Simulation summary

- beta-Si3N4 (P63/m), Ge on Si's site, charge -2, Ge relaxed off the site, like an interstitial beside a vacancy, no free-carrier scattering, averaged over directions: PBEsol (partly with r2SCAN force constants) + T-matrix and Boltzmann transport (remark: the same calculation in r2SCAN missed its lab check on dopants that give free carriers; the defect's scattering is probably a little low; may not be converged in the phonon mesh; this method makes the pure crystal's conductivity far too high) lattice thermal conductivity at 300 K for a defect concentration of 1 × 10¹⁷ cm⁻³ 162 W/(m K), 300 K lattice thermal conductivity at a defect density of 1E18 cm-3 158 W/(m K), lattice thermal conductivity at 300 K for a defect concentration of 1 × 10¹⁹ cm⁻³ 129 W/(m K), 300 K lattice thermal conductivity at a defect density of 1E20 cm-3 65.3 W/(m K)
- zinc-blende silicon carbide, Si-site Cd (CdSi), charge +1, 3 unpaired electrons, no free-carrier scattering, 1e20 defects/cm³: r2SCAN + T-matrix and Boltzmann transport (remark: this method missed its lab check on dopants that give free carriers; the defect's scattering is probably a little low; leaves out scattering by the defect's spin or reorientation; may not be converged in the phonon mesh) LTC at 300 K with a 20 nm boundary MFP 29.5 W/(m K), LTC at 300 K with a 100 nm boundary MFP 63.6 W/(m K), LTC at 300 K with a 1000 nm boundary MFP 100 W/(m K)
- gallium phosphide (GaP), P-site H (HP), charge +2, H relaxed off the site, no free-carrier scattering, 1e20 defects/cm³: r2SCAN + T-matrix and Boltzmann transport (remark: this method missed its lab check on dopants that give free carriers; the defect's scattering is probably a little low; rough, as an atom is too loosely held to be harmonic) LTC at 300 K with a 20 nm boundary MFP 5.34 W/(m K), LTC at 300 K with a 100 nm boundary MFP 9.22 W/(m K), LTC at 300 K with a 1000 nm boundary MFP 13.6 W/(m K)
- aluminum antimonide (AlSb), H in an interstitial position (Hᵢ), charge -1, no free-carrier scattering, 1e20 defects/cm³: r2SCAN + T-matrix and Boltzmann transport (remark: this method missed its lab check on dopants that give free carriers; the defect's scattering is probably a little low) phonon thermal conductivity at 300 K including only the defect's force-constant perturbation and not its mass 27.4 W/(m K)
- zinc telluride (ZnTe): PBEsol (partly with r2SCAN force constants) + Boltzmann transport (3- and 4-phonon and isotope scattering) (remark: well above measurements, though those samples conduct poorly) LTC at 300 K with a 20 nm boundary MFP 2.89 W/(m K), LTC at 300 K with a 100 nm boundary MFP 6.32 W/(m K), LTC at 300 K with a 1000 nm boundary MFP 13.5 W/(m K)
- gallium arsenide (GaAs), As-site O (OAs), charge -1, O relaxed off the site, no free-carrier scattering, 1e20 defects/cm³: HSE06 (partly with r2SCAN force constants) + T-matrix and Boltzmann transport (remark: the same calculation in r2SCAN missed its lab check on dopants that give free carriers; the defect's scattering is probably a little low; from a small supercell, whose images affect the defect strongly) LTC at 300 K with a 20 nm boundary MFP 4.93 W/(m K), LTC at 300 K with a 100 nm boundary MFP 8.25 W/(m K), LTC at 300 K with a 1000 nm boundary MFP 11.2 W/(m K)
- bixbyite In2O3 (Ia-3), Co on In's site, S6-symmetric In site, neutral, 1e20 defects/cm³: r2SCAN + T-matrix and Boltzmann transport (remark: this method missed its lab check) LTC at 300 K with a 20 nm boundary MFP 3.62 W/(m K), LTC at 300 K with a 100 nm boundary MFP 6.05 W/(m K), LTC at 300 K with a 1000 nm boundary MFP 10.2 W/(m K)
- carbon (C) (Fd-3m), Fe in an interstitial position (Feᵢ), charge -1, 1 unpaired electron, no free-carrier scattering: HSE06 (partly with r2SCAN force constants) + T-matrix and Boltzmann transport (remark: the same calculation in r2SCAN missed its lab check on dopants that give free carriers; leaves out scattering by the defect's spin or reorientation; rough, as it's largely extrapolated to long waves; rough, as its spin state depends on the k-points) kL (300 K, defect conc. 1e21 cm⁻³) 72.9 W/(m K)
- wurtzite AlN (P63mc), C on N's site, neutral, 1 unpaired electron, 1e20 defects/cm³: PBEsol (partly with r2SCAN force constants) + T-matrix and Boltzmann transport (remark: the same calculation in r2SCAN missed its lab check; leaves out scattering by the defect's spin or reorientation; from a small supercell, whose images affect the defect strongly; rough, as a distortion around the defect is nearly unstable; the force constants are rough; sensitive to a small gap between the defect's levels) κL (⊥ c, 300 K) 97.1 W/(m K), lattice contribution to the thermal conductivity in the c direction at 300 K 101 W/(m K)
- boron nitride (BN) (F-43m), B-site Fe (FeB), neutral, 5 unpaired electrons, 1e20 defects/cm³: HSE06 (partly with r2SCAN force constants) + T-matrix and Boltzmann transport (remark: the same calculation in r2SCAN missed its lab check; leaves out scattering by the defect's spin or reorientation) LTC at 300 K with a 20 nm boundary MFP 57.4 W/(m K), LTC at 300 K with a 100 nm boundary MFP 138 W/(m K), LTC at 300 K with a 1000 nm boundary MFP 235 W/(m K)
- diamond cubic Si (Fd-3m), F on Si's site, neutral, 1 unpaired electron, F relaxed off the site, like an interstitial beside a vacancy, 1e20 defects/cm³: r2SCAN + T-matrix and Boltzmann transport (remark: this method missed its lab check; leaves out scattering by the defect's spin or reorientation; rough, as its spin state depends on the k-points; rough, as an atom is too loosely held to be harmonic) LTC at 300 K with a 20 nm boundary MFP 11.6 W/(m K), LTC at 300 K with a 100 nm boundary MFP 18.8 W/(m K), LTC at 300 K with a 1000 nm boundary MFP 25.1 W/(m K)
- wurtzite GaN (P63mc), Co on Ga's site, charge -1, 3 unpaired electrons, no free-carrier scattering, 1e20 defects/cm³: HSE06 (partly with r2SCAN force constants) + T-matrix and Boltzmann transport (remark: the same calculation in r2SCAN missed its lab check on dopants that give free carriers; the defect's scattering is probably a little low; leaves out scattering by the defect's spin or reorientation) κL (⊥ c, 300 K) 199 W/(m K), lattice contribution to the thermal conductivity in the c direction at 300 K 194 W/(m K)
- rutile SnO2 (P42/mnm), Fe on Sn's site, charge +1, 3 unpaired electrons, no free-carrier scattering, 1e20 defects/cm³: PBEsol (partly with r2SCAN force constants) + T-matrix and Boltzmann transport (remark: the same calculation in r2SCAN missed its lab check on dopants that give free carriers; the defect's scattering is probably a little low; leaves out scattering by the defect's spin or reorientation; the change in the bonds probably reaches beyond the atoms calculated; sensitive to a small gap between the defect's levels) κL (⊥ c, 300 K) 26.9 W/(m K), lattice contribution to the thermal conductivity in the c direction at 300 K 38.0 W/(m K)
- indium gallium zinc oxide (ZnInGaO₄) (R3m), vacancy on the In sublattice, ordered model, charge -3, no free-carrier scattering, 1e20 defects/cm³, averaged over directions: HSE06 (partly with r2SCAN force constants) + T-matrix and Boltzmann transport (remark: the same calculation in r2SCAN missed its lab check on dopants that give free carriers; the defect's scattering is probably a little low; the real, disordered material conducts heat much less well; a lower structure may have been missed; this charge state may not be the stable one) LTC at 300 K with a 20 nm boundary MFP 4.60 W/(m K), LTC at 300 K with a 100 nm boundary MFP 7.37 W/(m K), LTC at 300 K with a 1000 nm boundary MFP 11.8 W/(m K)
- indium arsenide (InAs), As-site Te (TeAs), charge +1, no free-carrier scattering, 1e20 defects/cm³: r2SCAN + T-matrix and Boltzmann transport (remark: this method missed its lab check on dopants that give free carriers; the defect's scattering is probably a little low; the host's gap nearly or wholly closes in this functional) lattice thermal conductivity κL at 300 K including only the force-constant perturbation of the defect 19.5 W/(m K)
- cubic boron arsenide, F in an interstitial position (Fᵢ), charge -1, no free-carrier scattering, 1e20 defects/cm³: r2SCAN + T-matrix and Boltzmann transport (remark: this method missed its lab check on dopants that give free carriers) LTC at 300 K with a 20 nm boundary MFP 21.8 W/(m K), LTC at 300 K with a 100 nm boundary MFP 72.4 W/(m K), LTC at 300 K with a 1000 nm boundary MFP 182 W/(m K)
- zinc-blende Ge₀.₅Si₀.₅, Zn in an interstitial position (Znᵢ), ordered model, neutral, 1e20 defects/cm³: r2SCAN + T-matrix and Boltzmann transport (remark: this method missed its lab check; the real, disordered material conducts heat much less well) LTC at 300 K with a 20 nm boundary MFP 7.73 W/(m K), LTC at 300 K with a 100 nm boundary MFP 15.4 W/(m K), LTC at 300 K with a 1000 nm boundary MFP 27.1 W/(m K)
- magnesium oxide (MgO), Mg-site Nb (NbMg), charge +3, no free-carrier scattering, 1e20 defects/cm³: r2SCAN + T-matrix and Boltzmann transport (remark: this method missed its lab check on dopants that give free carriers) lattice thermal conductivity at 300 K with defect scattering from the mass difference only 44.4 W/(m K)
- α-gallium oxide (R-3c), Fe in an interstitial position (Feᵢ), charge +2, 4 unpaired electrons, no free-carrier scattering, 1e20 defects/cm³: PBEsol (partly with r2SCAN force constants) + T-matrix and Boltzmann transport (remark: the same calculation in r2SCAN missed its lab check on dopants that give free carriers; the defect's scattering is probably a little low; leaves out scattering by the defect's spin or reorientation) κL (⊥ c, 300 K) 11.3 W/(m K), lattice contribution to the thermal conductivity in the c direction at 300 K 12.0 W/(m K)
- gallium antimonide (GaSb), Ga-site Si (SiGa), charge +1, no free-carrier scattering, 1e20 defects/cm³: HSE06 (partly with r2SCAN force constants) + T-matrix and Boltzmann transport (remark: the same calculation in r2SCAN missed its lab check on dopants that give free carriers; the defect's scattering is probably a little low) lattice thermal conductivity κL at 300 K including only the force-constant perturbation of the defect 37.5 W/(m K)
- wurtzite BeO (P63mc), C on Be's site, charge -4, C relaxed off the site, like an interstitial beside a vacancy, no free-carrier scattering, 1e20 defects/cm³, averaged over directions: HSE06 (partly with r2SCAN force constants) + T-matrix and Boltzmann transport (remark: the same calculation in r2SCAN missed its lab check on dopants that give free carriers; the defect's scattering is probably a little low) lattice thermal conductivity κL at 300 K including only the force-constant perturbation of the defect 96.0 W/(m K)
- germanium (Ge), Mg on a lattice site (MgGe), charge -2, no free-carrier scattering, 1e20 defects/cm³: PBEsol (partly with r2SCAN force constants) + T-matrix and Boltzmann transport (remark: the same calculation in r2SCAN missed its lab check on dopants that give free carriers; the host's gap nearly or wholly closes in this functional; sensitive to a small gap between the defect's levels) LTC at 300 K with a 20 nm boundary MFP 5.64 W/(m K), LTC at 300 K with a 100 nm boundary MFP 10.0 W/(m K), LTC at 300 K with a 1000 nm boundary MFP 15.8 W/(m K)
- alpha-Al2O3 (R-3c), N on O's site, charge +5, N relaxed off the site, like an interstitial beside a vacancy, no free-carrier scattering, 1e20 defects/cm³, averaged over directions: HSE06 (partly with r2SCAN force constants) + T-matrix and Boltzmann transport (remark: the same calculation in r2SCAN missed its lab check on dopants that give free carriers) lattice thermal conductivity at 300 K with defect scattering from the mass difference only 37.3 W/(m K)